Computed values

* monoclinic WP2, neutral point defect P_W, supercell size: 36 atoms: r2SCAN meta-GGA mean outward shift of the defect site's first shell of neighbours 0.053 Å, largest shift of a host atom 0.128 Å
* Ba3Fe2InO9 [P-3m1, No. 164]: MS-B86bl density of states within about 0.4 eV of the Fermi level 0.141 states/eV per atom, spin polarisation near the Fermi level 55.03 %, largest spin moment on one atom 2.953 μB
* Zn3Al2Zr3N8 [Cm, No. 8], neutral point defect V_Zr (site 2 of 2), 32-site supercell, all Δμ = 0 relative to the elemental phases: PET-OMat-S (machine-learned potential) formation energy 9.33 eV
* CrB-type NiB, point defect Se_B, 1/12 substitution: PET-MAD-S 1.6 (machine-learned potential) substitution energy 4.12 eV